First-principles data

[SevenNet-l3i5 (machine-learned potential)] TiCoCu (space group Cmcm): modulus of rigidity (Hill average) = 49.62 GPa, VRH-averaged elastic modulus E = 136.1 GPa, Poisson's ratio from the Hill-averaged bulk and shear moduli = 0.371, polycrystalline P-wave velocity = 5.709 km s⁻¹, isotropic aggregate VS = 2.584 km s⁻¹, Debye temperature derived from elastic moduli = 371.9 K
[DFT-r2SCAN] ordered CdS0.5Se0.5 (space group I4_1/amd), (001) in-plane biaxial strain of +0.75% (remark: without LO-TO splitting): highest-frequency Γ mode without LO–TO splitting = 247 cm^-1
[DFT (LDA)] MgHfIrTl (space group F-43m), at the lattice parameters of MgHfIrAl: calculated lowest direct band-gap energy E_dir = 1.308 eV
[PET-MAD-S 1.6+D3(BJ) (machine-learned potential)] CdZn3Se2Te2 (space group Cm): modulus of rigidity (Hill average) = 22.26 GPa, VRH-averaged elastic modulus E = 58.41 GPa, Poisson's ratio from the Hill-averaged bulk and shear moduli = 0.312, polycrystalline P-wave velocity = 3.805 km s⁻¹, isotropic aggregate VS = 1.989 km s⁻¹, Debye temperature derived from elastic moduli = 221.8 K
[DFT-r2SCAN] Cs5F4Cl (space group C2/m), +2.25% [100]/[010] shear strain: softest optical mode frequency at q = 0 (negative if unstable) = 33.60 cm^-1, mean electronic dielectric constant ε∞ = 2.309, static refractive index n(0) averaged over directions = 1.520
[DFT-HSE06] TiMo4 (space group R-3m): volume per atom = 15.4 Å³/atom
[DFT (LDA)] ordered SnS1.75Te0.25 (space group Pm) (remark: doubtful: it includes the strain energy of another functional's geometry): E_f = -0.44 eV/atom
[HSE06+D3(BJ)] 1T-NbTe2 (space group P-3m1): mean density of states in a window of roughly ±0.4 eV centred on EF = 0.479 states/eV per atom, maximum phonon frequency at Γ (simulation cell) = 282.5 cm^-1
[DFT-r2SCAN] Zn2Si2PAs3 (space group C2), (001) plane strained biaxially by +3%, remaining dimensions unchanged: strain energy = 21.37 meV per atom, direction-averaged in-plane stress σip (positive for tension) = 5.136 GPa
[DFT-r2SCAN] magnesium silicide (Mg2Si) (space group Fm-3m), +1% [111] uniaxial strain: strain energy = 0.765 meV per atom, uniaxial stress (tension positive) = 1.154 GPa
[DFT (LDA)] Rb3ClBr2 (space group P-3m1): volume per atom = 35.5 Å³/atom
[PBEsol+DMFT] MgNiP (space group I4/mmm): largest paramagnetic-state d-shell local moment at long times = 0.055 Bohr magnetons, maximum short-time (τ = 0) d-shell moment = 0.935 Bohr magnetons, quasiparticle mass enhancement = 1.169
[r²SCAN+D3(BJ)] Sr4Te2Br3Cl (space group Cm): E_f = -2.42 eV/atom
[HISS] ordered Sn0.125Ge0.875 (space group I-42m): volume per atom = 19.4 Å³/atom
[GW (G₀W₀@HSE06)] Li3AsSe3S (space group Cm): calculated lowest direct band-gap energy E_dir = 3.494 eV
[DFT-PBEsol] MoMnFeAl (space group P4mm), (100) in-plane biaxial strain of +2.4% (remark: without LO-TO splitting): highest-frequency Γ mode without LO–TO splitting = 351 cm^-1